DFT results

CaY2O4 [Cmcm, #63] by PBEsol => bulk modulus 128 GPa
magnesium aluminum oxide (MgAl2O4) [P21/m, #11] by r2SCAN => bulk modulus 173 GPa [measured: MgAl2O4 (spinel, Fd-3m): bulk modulus = 202 GPa]
Mn2CoNi [Fm-3m] by r2SCAN => bulk modulus 183 GPa
Cs4ZnSe3 [P21/m] by r2SCAN+rVV10 => bulk modulus 15 GPa